When a C atom (bonded to 2 H, O and C) of intact adsorbed EtOH on bare amorphous HfO2 (coverage 0.84 per nm²) is calculated with PBEsol ΔSCF on r2SCAN+rVV10 geometries (remark: not checked against measurements; one small patch, and a learned potential made the glass; at best metastable, as a reacted form is lower), the C 1s binding energy shift relative to gas-phase C2H5OH (C bonded to 2 H, O and C) is -0.46 eV. We ran transition-state theory on HSE06-D3(BJ)//r2SCAN+rVV10 on the reaction O-H* + HfCl4 → O-HfCl3* + HCl (first ligand exchange) on α-Al2O3(0001) after chlorination, with 5.1 terminal Cl/nm² and 5.1 bridging OH/nm² (1.37 nm² cell) (remark: r2SCAN+rVV10 missed its lab check on barriers) and found that its lg(r/s⁻¹) per vacant site for reaction from the gas phase at 100 °C and 1 Torr is -18.5, its lg(r/s⁻¹) per vacant site for reaction from the gas phase at 200 °C and 1 Torr is -14.6, its lg(r/s⁻¹) per vacant site for reaction from the gas phase at 300 °C and 1 Torr is -12.0, its lg(r/s⁻¹) per vacant site for reaction from the gas phase at 400 °C and 1 Torr is -10.1, its common logarithm of the rate coefficient in s⁻¹ for reaction from the adsorbed state at T = 100 °C is -12.1 and its common logarithm of the rate coefficient in s⁻¹ for reaction from the adsorbed state at T = 200 °C is -6.9. When an extra Co atom in amorphous GeO2 (charge +3, Fermi level at mid-gap, mean over cells' lowest sites) is calculated with HSE06 on r2SCAN geometries (remark: not checked against measurements; a learned potential made the glass), the solution energy relative to an isolated Co atom is -1.68 eV. When an ordered monolayer of the phosphonic acid C2H7O3P (R-PO(OH)2 → RPO3H* + ½ H2, R = ethyl) on bare Ag(111) surface (4.63 molecules per nm², 1 per cell) is calculated with r2SCAN+rVV10 on rev-vdW-DF2 geometries (remark: not checked against measurements), the per-molecule reaction energy ΔEr (from the uncoated surface and gaseous reactant, ΔEr < 0 favorable) is -1.43 eV and the bare-substrate work function is 4.53 eV. We ran r2SCAN+rVV10 on rescaled rev-vdW-DF2 geometries on subsurface interstitial N under the Si/Ti-terminated TiSi(210) surface (axes b < c < a, the most weakly bound atom of an adsorbed layer of 10.3 N atoms/nm² (10 per cell), with the others left on the surface, most stable site 2.15 to 4.3 Å deep) (remark: the same calculation in rev-vdW-DF2 missed its lab check on pure metals; the layer reconstructs the surface, and other reconstructions may be lower; reference state: metastable, as a structure with one of the layer's atoms under the surface lies lower) and found that its energy relative to the N adatom is 0.85 eV. When thermal Ir ALD on Ir(100) using CpIr(CO)2 followed by O2 (doses: 10 Pa for 2 s then 100 Pa for 10 s, with 5 s purges) is calculated with a mean-field microkinetic model on rev-vdW-DF2 (worse than guessing on published processes) (remark: this model missed its lab check; the precursor already loosens a ligand as it lands; the model has no sink for the precursor's carbon, so any that stays limits growth; rests on which adsorbates are assumed to crowd each other; the precursor may go on decomposing, so the real window may end far lower; the film may be impure), the lower limit of the ALD temperature window (scanned from 50 to 400 °C) is 75 °C. We ran r2SCAN+rVV10 on the band of the skeletal bend at C bonded to two C, Co and N (mixed with the skeletal bend at CH bonded to two C and Co; the 2nd highest in wavenumber of 3 such; one mode per cell) at the reacting site after the step aniline → NHPh* + H* (aniline dissociates at a bond to H) on clean Co(0001) surface (0.8 nm² cell) (remark: not checked against measurements; the product may have lower forms) and found that its infrared intensity per cell for polarization perpendicular to the surface is 0.1 km/mol. We ran ωB97M-V//ωB97X-D3(BJ) on the gas-phase reaction IrF6 + PH3 → Ir(PH2)F5 + HF (remark: this method missed its lab check on activation energies; strong spin-orbit coupling is left out) and found that its transition-state enthalpy (298 K, quartet, step 2 of 2) relative to infinitely separated reactants is 8.2 kJ/mol.